DFT results

Within PBE, the manganese ditelluride (001) surface (Fd3̄m, cubic) (5.5-Å-thick slab) is found to have a work function Φ of 4.9 eV. Within PBE+D3(BJ), the C₂GeSi₃ (100) surface (I4̄m2, tetragonal) (8.2-Å-thick slab) is found to have a work function Φ of 4.6 eV. The (10-10) surface of ZrAlN2 (P-3m1) (7.8 Å film) was studied in PBE, where its work function Φ equals 3.9 eV. the lanthanum nickel dicarbide (010) surface (Amm2, orthorhombic) (4.6-Å-thick slab) was studied in r2SCAN, where its work function Φ equals 3.2 eV. Within PBEsol, a (110) film of PdSn4 (about 8 Å thick, with Ge for the outermost Sn) is found to have a work function Φ of 4.4 eV. the Ag₂O₂Pd (100) surface (Immm, orthorhombic) (9.2-Å-thick slab) was studied in PBE+D2, where its work function Φ equals 4.8 eV. Within optB88-vdW, the Ga₂LiRu (110) surface (Fm3̄m, cubic) (8.6-Å-thick slab) is found to have a work function Φ of 4.5 eV. Within PBE, a (010) film of Fe2Co (about 8 Å thick ({110} on the underlying cubic axes), with Ru for the outermost Fe) is found to have a work function Φ of 4.9 eV. the Ge₂Si₄W₃ (110) surface (C2/m, monoclinic) (7.6-Å-thick slab) was studied in r2SCAN, where its work function Φ equals 4.3 eV. Within PBEsol, the As₂PdPtSr (110) surface (P4/nmm, tetragonal) (6.6-Å-thick slab) is found to have a work function Φ of 4.0 eV. the α-strontium disilicide (001) surface (8.2-Å-thick slab) was studied in PBEsol, where its work function Φ equals 3.6 eV. Experimentally, MoC (phase not stated) has a work function of 3.8 eV. Within PBE, the WC-type molybdenum monocarbide (112̄0) surface (5.8-Å-thick slab) is found to have a work function Φ of 4.3 eV.